First-principles data

Hg₃ZnSe₄ (#121)
functional: PET-MAD-S 1.6 (machine-learned potential)
energy of formation: -0.40 eV/atom

Ti2SSe2Te (P3m1)
functional: r²SCAN+D3(BJ)
energy of formation: -1.25 eV/atom

AuSbTe (C2/c)
functional: PET-OMat-S (machine-learned potential)
energy of formation: -0.13 eV/atom

Ta₂CuAl (#139)
functional: MS-B86bl
energy of formation: -0.10 eV/atom

TaW₂Si₆ (#21)
functional: DFT-PBEsol
energy of formation: -0.45 eV/atom

Cu₂GaFeTe₄ (#82)
functional: mBEEF
remark: doubtful: it includes the strain energy of another functional's geometry
energy of formation: -0.21 eV/atom

ZrCuSi (P-6m2)
functional: DFT-HSE06
energy of formation: -0.65 eV/atom

MoRh (P2/m)
functional: DFT-PBEsol
energy of formation: -0.21 eV/atom

Ag₂CdSiS₄ (#121)
functional: DFT-HSE06
energy of formation: -0.57 eV/atom

Na₂InLaIBr₅ (#1)
functional: DFT-PBEsol
energy of formation: -1.59 eV/atom

NiSnSb (#216)
functional: DFT-r2SCAN
energy of formation: -0.05 eV/atom

V₂Pt₃Zn (#123)
functional: SevenNet-l3i5 (machine-learned potential)
energy of formation: -0.57 eV/atom

P₂Se (#11)
functional: rev-vdW-DF2
energy of formation: -0.01 eV/atom

PbZn₂Te₃ (#44)
functional: DFT-r2SCAN
energy of formation: -0.43 eV/atom

LaAgZn₂ (#225)
functional: optB88-vdW
energy of formation: -0.27 eV/atom

BaCaOSe (#186)
functional: SevenNet-0 (machine-learned potential)
energy of formation: -2.31 eV/atom

TaTi₂MoCo₂ (#42)
functional: DFT-HSE06
energy of formation: 0.01 eV/atom

TaTiSi₂C₄ (#156)
functional: DFT-HSE06
remark: doubtful: it includes the strain energy of another functional's geometry
energy of formation: -0.13 eV/atom

Ba2Sn3PbO6 (P1)
functional: LAK
remark: doubtful: it includes the strain energy of another functional's geometry
energy of formation: -2.03 eV/atom

LaPdP (#109)
functional: DFT (LDA)
energy of formation: -1.33 eV/atom

BaBO₃ (#1)
functional: SCAN+rVV10
energy of formation: -2.67 eV/atom

Sr2Mg2SiGe (P4mm)
functional: DFT-HSE06
energy of formation: -0.52 eV/atom

Pd₅Ag₃ (#65)
functional: PET-OMat-S (machine-learned potential)
energy of formation: -0.04 eV/atom

CdHgZn₂Se₄ (#8)
functional: DFT (LDA)
remark: doubtful: it includes the strain energy of another functional's geometry
energy of formation: -0.46 eV/atom

AuGaTeSe (#24)
functional: optB88-vdW
energy of formation: -0.25 eV/atom

Mg₂Ga₂O₅ (#160)
functional: DFT-HSE06
energy of formation: -2.25 eV/atom

CaNi₂Ge₂ (#139)
functional: DFT-r2SCAN
energy of formation: -0.56 eV/atom

W₃Cu₂ (#139)
functional: DFT-PBEsol
energy of formation: 0.32 eV/atom

HfZrRu₂As₂ (#115)
functional: r²SCAN+SOC
energy of formation: -0.64 eV/atom

Ag₂HgSnS₂TeSe (#8)
functional: optB88-vdW
energy of formation: -0.22 eV/atom

InAlS3 (R3m)
functional: vdW-DF2
energy of formation: -1.01 eV/atom

MgZn2S3 (Imm2)
functional: DFT-PBEsol
energy of formation: -1.02 eV/atom